Calculated properties

crystal, symmetry, system, functional, fractional contribution of the wave-like channel to κph at T = 300 K from the BTE using a machine-learning potential (MLP) [%], four-phonon scattering rate normalized to the total rate for heat-carrying phonons at 300 K (BTE with MLP force constants) [%], "phonon mean free path at 50% cumulative lattice thermal conductivity at 300 K (BTE, machine-learning potential) [nm]", BTE-calculated a-axis lattice thermal conductivity κL at T = 300 K using a machine learning potential (MLP) [W m⁻¹ K⁻¹], "κL along b at 300 K (BTE, MLIP) [W m⁻¹ K⁻¹]", c-axis lattice thermal conductivity at 300 K from the Boltzmann transport equation with a machine-learned potential [W m⁻¹ K⁻¹], expt.
MgB₂C₂, "Pbcn, No. 60", temperature: 300, "Boltzmann equation in PET-MAD, on a structure that the potential relaxed and DFT didn't", 2.54, 4.2, 16.2, 10.86, 40.27, 41.77, -
Zn₃WN₄, "P4̄3m, No. 215", temperature: 300, "Boltzmann equation in PET-MAD, on a structure that the potential relaxed and DFT didn't", 0.69, 8.4, 175.4, 52.38, 52.38, 52.38, -
CuScGa₂O₂N₂, "P3̄m1, No. 164", temperature: 300, "Boltzmann equation in PET-MAD, on a structure that the potential relaxed and DFT didn't", 0.74, 4.2, 166.3, 42.16, 42.16, 28.18, -
Be₂Ge₃O₈, "P2/m, No. 10", temperature: 300, "Boltzmann equation in PET-MAD, on a structure that the potential relaxed and DFT didn't", 2.00, 3.0, 85.4, 21.82, 42.08, 17.18, -
ZnAl₂SiN₄, "Pmn2₁, No. 31", temperature: 300, "Boltzmann equation in PET-MAD, on a structure that the potential relaxed and DFT didn't", 0.37, 2.4, 354.7, 57.31, 61.65, 61.75, -
Lu₂MnO₄, "Fd3̄m, No. 227", "temperature: 300, grain: 50", "Boltzmann equation in PET-OMat, on a structure that the potential relaxed and DFT didn't", 3.82, 5.6, 95.9, 11.42, 11.42, 11.42, -
TaVO₅, "Pmn2₁, No. 31", temperature: 300, "Boltzmann equation in PET-MAD, on a structure that the potential relaxed and DFT didn't", 11.13, 9.5, 7.8, 5.73, 5.18, 2.15, -
Rb2Si2O5, P-43m, temperature: 300, "Boltzmann equation in PET-MAD, on a structure that the potential relaxed and DFT didn't", 13.35, 10.6, 11.6, 1.41, 1.41, 1.41, -
copper aluminum ditelluride, "I4̄2d, No. 122", temperature: 300, "Boltzmann equation in PET-MAD, on a structure that the potential relaxed and DFT didn't", 1.11, 16.7, 199.4, 10.74, 10.74, 10.27, thermal conductivity = 0.032 W/(cm K) (chalcopyrite)
iridium triphosphide, "Im3̄, No. 204", temperature: 300, "Boltzmann equation in PET-MAD, on a structure that the potential relaxed and DFT didn't", 0.98, 3.0, 189.7, 23.03, 23.03, 23.03, -
copper tungstate, "P1̄, No. 2", temperature: 300, "Boltzmann equation in PET-OMat, on a structure that the potential relaxed and DFT didn't", 3.20, 7.8, 36.9, 5.46, 4.28, 9.00, -
LuSI, Pmmn, temperature: 300, "Boltzmann equation in PET-MAD, on a structure that the potential relaxed and DFT didn't", 1.00, 20.0, 18.1, 4.90, 3.68, 0.25, -